Calculated properties

Calculations on a Ti substitutional on Hf adjacent to a C substitutional on O in ferroelectric orthorhombic HfO2 (charge +1, spin 1/2, on the O site with 3 Hf at a mean 2.10 Å, about C1 symmetry, nucleus: C with 1 O at 1.41 Å, 1 Ti at 1.94 Å and 1 Hf at 2.28 Å, part of the defect and with the most spin) with r2SCAN on HSE06 geometries (remark: this charge is never the stable one; the electron may be partly the host's own) yield a site spin magnetisation (Voronoi-cell integration) of 0.616 electrons.

Calculations on a Zn substitutional on Ga adjacent to a Si substitutional on As in cubic GaAs (charge -1, spin 1/2, about C3v symmetry, nucleus: Ga with 4 As at 2.45 to 2.46 Å, 6.18 Å from the atom with the most spin, mean of 3 alike) with PBEsol on HSE06 geometries yield a site spin magnetisation (Voronoi-cell integration) of 0.015 electrons.

Calculations on P on C's site next to Ti on Si's site in 4H-SiC (P63mc) (4H polytype, charge 0, spin 1/2, on the quasi-cubic site of C and the quasi-cubic site of Si, about Cs symmetry, nucleus: P with 3 Si at 2.15 to 2.16 Å and 1 Ti at 2.36 Å, part of the defect, 2.36 Å from the atom with the most spin) with r2SCAN on HSE06 geometries (remark: not fully relaxed) yield a site spin magnetisation (Voronoi-cell integration) of 0.026 electrons.

With PBEsol on HSE06 geometries, we obtain for an Y substitutional on Zr adjacent to a W substitutional on Hf in ordered Hf0.5Zr0.5O2 (Pc) (polar orthorhombic phase, Hf and Zr in alternate (001) planes, charge -1, spin 1, about C1 symmetry, nucleus: W with 7 O at 1.96 to 2.28 Å, part of the defect and with the most spin) a site spin magnetisation (Voronoi-cell integration) of 1.366 electrons.

Calculations on a substitutional Te impurity adjacent to a substitutional Au impurity in diamond cubic Si (charge 0, spin 1/2, about Cs symmetry, nucleus: Si with 4 Si at 2.32 to 2.36 Å, 3.84 Å from the atom with the most spin, mean of 2 alike) with PBEsol on HSE06 geometries yield a site spin magnetisation (Voronoi-cell integration) of 0.019 electrons.

With DFT-HSE06, we obtain for a substitutional Hg impurity in diamond-cubic Ge (Fd-3m) (at the measured lattice, charge 0, spin 1, about C3v symmetry, nucleus: Ge with 4 Ge at 2.42 to 2.45 Å, 4.1 Å from the atom with the most spin, mean of 3 alike) (remark: the ground state is unsure; probably depends on the cell's size; sensitive to the k-mesh) a site spin magnetisation (Voronoi-cell integration) of 0.009 electrons, an atomic s spin population ρ_s (PAW sphere) of -0.001 electrons, a local p-channel spin population (PAW-sphere projection) of 0.003 electrons and a d-orbital spin population in the atom's PAW sphere of 0.002 electrons.

Calculations on a Sn substitutional on P in 3C-GaP (charge 0, spin 1/2, about C1 symmetry, nucleus: P with 4 Ga at 2.34 to 2.37 Å, 3.94 Å from the atom with the most spin) with r2SCAN on HSE06 geometries yield a site spin magnetisation (Voronoi-cell integration) of 0.048 electrons.

Calculations on an Au substitutional on Zr in monoclinic ZrO2 (charge +2, spin 1/2, about C1 symmetry, nucleus: Au with 6 O at 1.96 to 2.07 Å, part of the defect, 2.89 Å from the atom with the most spin) with DFT-HSE06 yield a site spin magnetisation (Voronoi-cell integration) of -0.003 electrons, an atomic s spin population ρ_s (PAW sphere) of -0.001 electrons, a local p-channel spin population (PAW-sphere projection) of -0.002 electrons and a d-orbital spin population in the atom's PAW sphere of -0.002 electrons.

Calculations on a H interstitial adjacent to a Ga substitutional on Si in zincblende Si0.5Ge0.5 (F-43m) (an ordered alloy, charge -1, spin 1/2, about Cs symmetry, nucleus: Ge with 4 Si at 2.39 to 2.40 Å, 5.8 Å from the atom with the most spin, mean of 2 alike) with DD-PBE0 on HSE06 geometries (remark: this charge is never the stable one; probably depends on the cell's size) yield a site spin magnetisation (Voronoi-cell integration) of 0.010 electrons.

Calculations on a Zr substitutional on La adjacent to a F substitutional on O in A-La2O3 (charge -1, spin 1/2, on the O site with 6 La at a mean 2.73 Å, about C1 symmetry, nucleus: La with 6 O at 2.35 to 2.93 Å and 1 F at 2.77 Å, with the most spin) with DD-PBE0 on HSE06 geometries (remark: the cell is far too small for this state) yield a site spin magnetisation (Voronoi-cell integration) of 0.118 electrons.